{"compound": "AlH3(N(CH3)3) adsorbed on Al/Sc-terminated Al3Sc(111) precovered with 6.9 Cl per nm²", "system": "1.16 nm² surface supercell", "method": "rev-vdW-DF2", "remark": "an adsorbed state may be short-lived; it may split as it lands", "nearest-neighbour distance from adsorbate Al to surface Al [Å]": 2.74, "smallest bond length between Al of the adsorbate and Sc of the surface [Å]": 3.00, "smallest bond length between H of the adsorbate and Al of the surface [Å]": 1.79, "smallest bond length between H of the adsorbate and Sc of the surface [Å]": 1.94, "aluminum–nitrogen bond length in the adsorbate [Å]": 2.07, "carbon–nitrogen bond length in the adsorbate [Å]": 1.49}
{"compound": "amorphous Si4O5N2", "system": "one NO molecule, at one cell's bottleneck, in a ring of 8 Si, 3 N and 5 O atoms, centred 1.97 Å from the nearest atom of the undisturbed glass, closest contact O to O 2.41 Å", "method": "rev-vdW-DF2 on r2SCAN+rVV10 geometries", "remark": "not checked against measurements; a learned potential made the glass; the search can miss sites where the gas takes an electron or reacts; a structure isn't fully relaxed", "energy barrier for diffusion along the easiest path through the glass (highest point minus lowest-energy site) [eV]": 0.96}
{"compound": "Y3Zn11", "space_group": "Immm", "system": "r2SCAN-relaxed structure, a < b < c", "method": "LAK", "ballistic-limit conductance per cross-sectional area, current crossing the (001) plane [×10¹⁵ S/m²]": 0.404, "ballistic-limit conductance per cross-sectional area, current crossing the (100) plane [×10¹⁵ S/m²]": 0.556, "ballistic-limit conductance per cross-sectional area, current crossing the (010) plane [×10¹⁵ S/m²]": 0.375, "ballistic-limit conductance per cross-sectional area, current crossing the (110) plane [×10¹⁵ S/m²]": 0.534, "ballistic-limit conductance per cross-sectional area, current crossing the (101) plane [×10¹⁵ S/m²]": 0.547, "ballistic-limit conductance per cross-sectional area, current crossing the (011) plane [×10¹⁵ S/m²]": 0.401}
{"compound": "pristine (001) facet of C54-type TiSi2", "system": "S atom (bonded to H and C, and to Ti of the surface) of intact adsorbed EtSH, θ = 0.64 nm⁻²", "method": "r2SCAN on r2SCAN+rVV10 geometries", "remark": "the thin slab distorts; the surface is metastable, as it has a lower form", "ground-state partial charge on S from Bader analysis [e]": -0.11, "Bader charge on S in the core-hole state, including the charge of the hole [e]": -0.21, "change in adsorbate Bader electron population from the ground state to the core-hole state (overestimates electron transfer)": 0.66}
{"compound": "perovskite BaTiO3 with 3 Zr for Ti in 8 formula units", "system": "one quasi-random cell, stress-free, space group Cm", "method": "r2SCAN+rVV10", "remark": "not checked against measurements", "effective coordination number of Zr": 5.9, "max. Zr displacement from ideal site [Å]": 0.06, "mean bond distance around Ti [Å]": 1.932, "minimum bond length around Ti [Å]": 1.838, "effective coordination number of Ti": 4.8, "max. Ti displacement from ideal site [Å]": 0.23}
{"compound": "addition OsO4(g) + H2(g) → OsH(O)3(OH)(g)", "method": "transition-state theory with Eckart tunneling on PW6B95-D3(BJ)//ωB97X-D3(BJ)", "remark": "not checked against measurements; may be far slower at low pressure", "common logarithm of the high-pressure limiting rate coefficient in cm³ molecule⁻¹ s⁻¹ at 100 °C": -41.0, "common logarithm of the high-pressure limiting rate coefficient in cm³ molecule⁻¹ s⁻¹ at 200 °C": -35.6, "common logarithm of the high-pressure limiting rate coefficient in cm³ molecule⁻¹ s⁻¹ at 300 °C": -31.6, "common logarithm of the high-pressure limiting rate coefficient in cm³ molecule⁻¹ s⁻¹ at 400 °C": -28.6}
{"compound": "electron-impact cracking of SnF4(AsH3) gas to SnF4⁺ + AsH3 + 2e⁻", "method": "r2SCAN-D4//ωB97X-D3(BJ)", "remark": "not checked against measurements", "0 K thermochemical threshold energy [eV]": 14.11}
{"compound": "lone titanium atom on a free-standing one-layer 1T-TiS2 membrane with two S vacancies, one in each face and as near each other as possible", "method": "r2SCAN+rVV10", "remark": "this method missed its lab check; includes a lasting relaxation of the sheet; the empty opening is metastable", "Eb at the lowest-energy site, relative to the free atom (positive = bound) [eV]": 5.16, "ETS (through-sheet penetration, free atom = 0) [eV]": -4.12, "most favourable site energy per Ti atom relative to bulk Ti [eV]": -0.29, "energy of the penetration transition state referenced to bulk Ti [eV]": 0.75, "ΔE_min (ref. adatom on pristine sheet) [eV]": 0.29, "energy change from an adatom on the pristine sheet to the transition state for crossing the sheet [eV]": 1.32}